Compound & Space group & Case & Theory & Remark & Result \\
\hline
Hf$_{3}$Se & Cmcm & Sn-on-Hf substitution ($\mathrm{Sn_{Hf}}$) (15-fold site), 1/18 substitution & TM & - & electronic DOS in a window of about ±0.4 eV centered on the Fermi energy 0.653 states/eV per atom \\
delta-titanium nitride & - & Sb-on-Ti substitution ($\mathrm{Sb_{Ti}}$), 1/27 substitution & TPSS & - & electronic DOS in a window of about ±0.4 eV centered on the Fermi energy 0.400 states/eV per atom \\
LiNbOsSn (110) surface & F$\bar{4}$3m & thickness t = 8.9 Å & HISS & doubtful & work function 3.92 eV \\
Y$_{3}$Ag$_{2}$Ga & P4/mmm & - & DFT-r2SCAN & - & calculated bandgap energy 0.00 eV \\
SrV4O10 & P-1 & Ni substituting for V (site 3 of 4), 1 in 8 & DFT-HSE06 & doubtful & calculated largest spacing between adjacent energy levels near the Fermi level 1.912 eV \\
Pb$_{3}$SnS$_{4}$ (10$\bar{1}$0) surface & R$\bar{3}$m & thickness t = 3.6 Å & DFT-PBEsol & - & γ$_{surf}$ 0.48 J m-2 \\
SrBiO3 & R-3 & - & DFT-r2SCAN & - & single-crystal elastic constant C44 27.27 GPa; Poisson's ratio from the Hill-averaged bulk and shear moduli 0.349; polycrystalline P-wave velocity 4.759 km/s; S-wave velocity of the polycrystalline material 2.292 km/s; θ$_{D}$ from the mean sound velocity 306.1 K \\
Sr$_{5}$Ag$_{2}$Zn & Fmmm & K-on-Sr substitution ($\mathrm{K_{Sr}}$) (9-fold site), 1/20 substitution & r2SCAN+SOC & doubtful: it includes the strain energy of another functional's geometry & substitution energy 0.67 eV \\
Sc2RuPd & P4/mmm & (110) surface, 6.8 Å film & v2-sregTM & - & work function 4.16 eV \\
Ti7Nb3 & C2/m & (110) surface, 13.0 Å film & HSEsol & - & electronic DOS in a window of about ±0.2 eV centered on the Fermi energy 0.953 states/eV per atom \\
SrCaCl4 & Cmmm & - & TPSSh & - & calculated bandgap energy 6.57 eV \\
Nb$_{3}$FeNi & Fmmm & - & DFT-PBEsol & - & electronic DOS in a window of about ±0.4 eV centered on the Fermi energy 1.159 states/eV per atom \\
MgSc$_{2}$Fe & P4/mmm & - & DFT-HSE06 & - & calculated bandgap energy 0.00 eV \\
La2Ni3AgSi4 & P-4m2 & neutral Ni vacancy (4-fold site), 30-atom cell & DFT-PBEsol & - & electronic DOS in a window of about ±0.4 eV centered on the Fermi energy 0.471 states/eV per atom \\
Ge$_{2}$BiSb$_{3}$Te$_{8}$ & Cm & - & HSE03 & - & calculated largest spacing between adjacent energy levels near the Fermi level 0.368 eV; calculated highest occupied to lowest unoccupied eigenvalue gap 0.368 eV \\
HfTaSnS$_{6}$ & P3m1 & - & HSE06+D3(BJ) & - & electronic DOS in a window of about ±0.4 eV centered on the Fermi energy 0.183 states/eV per atom \\
CoPt2 & P-62m & - & HISS & doubtful: the run may have ended in a false, metastable or unconverged electronic or spin state & magnetization M 1.00 μ_B/atom \\
YSi$_{3}$ & I4/mmm & Hf-on-Y substitution ($\mathrm{Hf_{Y}}$) (site 1 of 2), doped with 25% hafnium & OFR2 & - & electronic DOS in a window of about ±0.4 eV centered on the Fermi energy 0.409 states/eV per atom \\
ScGeTaO6 & P42nm & (100) surface, 4.6 Å film & DFT-HSE06 & - & calculated direct band gap 5.407 eV \\
Sc3Pt4In & R-3m & neutral Sc vacancy (14-fold site), 32-atom cell & DFT-HSE06 & - & electronic DOS in a window of about ±0.4 eV centered on the Fermi energy 0.404 states/eV per atom \\
MgCd$_{4}$HgTe$_{6}$ & Cm & Cl-on-Te substitution ($\mathrm{Cl_{Te}}$) (site 1 of 6), 1/18 substitution & DFT-r2SCAN & - & unit-cell edge length a 15.42 Å; length of lattice vector b 4.668 Å; c lattice constant 13.09 Å; average distance from the dopant site to its 4 nearest neighbors 3.043 Å; relative variation of the volume per atom 1.067 % \\
V$_{6}$AlSn & Pm$\bar{3}$ & In-on-Al substitution ($\mathrm{In_{Al}}$), 1/4 substitution & HISS & - & electronic DOS in a window of about ±0.4 eV centered on the Fermi energy 0.659 states/eV per atom \\
Ta2RhC & R-3m & - & r2SCAN+SOC & - & electronic DOS in a window of about ±0.4 eV centered on the Fermi energy 0.493 states/eV per atom \\
RbBeF$_{3}$ (001) surface & P2$_{1}$2$_{1}$2$_{1}$ & thickness t = 6.3 Å & DFT-PBEsol & - & γ$_{surf}$ 0.14 J m-2 \\
CrMoCN & P$\bar{3}$m1 & neutral Mo vacancy ($\mathrm{V_{Mo}}$) (next to 6 C), 32 atoms/cell & mBEEF & - & electronic DOS in a window of about ±0.4 eV centered on the Fermi energy 0.303 states/eV per atom \\
CoCu$_{3}$ & C2/m & - & PBEsol+DMFT & - & long-time d-shell moment in the paramagnet (maximum over sites) 1.106 μB; largest instantaneous d-shell magnetic moment 1.647 μB; mass enhancement m*/m 2.984 \\
Mg$_{2}$ZnO$_{3}$ & Ama2 & neutral Zn vacancy ($\mathrm{V_{Zn}}$), 24-site supercell, all Δμ = 0 relative to the elemental phases & DFT-r2SCAN & - & formation energy E$_{f}$ 6.35 eV \\
cubic niobium-tin & - & Co-on-Nb substitution ($\mathrm{Co_{Nb}}$), 1/24 substitution & DFT-r2SCAN & - & electronic DOS in a window of about ±0.4 eV centered on the Fermi energy 0.966 states/eV per atom \\
Ti3Sn & Cmcm & (010) surface, 5.2 Å film & DFT-r2SCAN & - & work function 4.29 eV \\
Cs3CdCl5 & I4/mcm & neutral Cs vacancy (10-fold site), 36-atom cell & DFT-PBEsol & - & net spin magnetic moment per cell 1 μB; highest spin moment of any atom 0.205 μB \\
Ti$_{2}$NbPd$_{8}$ (001) surface & C2/m & thickness t = 12.0 Å & DFT-HSE06 & doubtful: it includes the strain energy of another functional's geometry & γ$_{surf}$ 1.84 J m-2 \\
CsCdN$_{3}$O$_{6}$ & R3 & neutral interstitial H ($\mathrm{H_{i}}$), 33 atoms/cell & optB88-vdW & - & net spin magnetic moment per cell 1 μB; highest spin moment of any atom 0.544 μB \\